gas-phase dissociative electron attachment e⁻ + SiH3(OiPr) → SiH2(OiPr) + H⁻ by B2GP-PLYP-D3(BJ)//ωB97X-D3(BJ) (remark: not checked against measurements) → 0 K thermochemical threshold energy 3.32 eV